Computed values

crystal; space group; system; functional; net spin moment [μB/atom]
Ni5PtFe6; P4/mmm; uniaxial strain ε = +1.6% along [110]; GGA-PBE; 1.65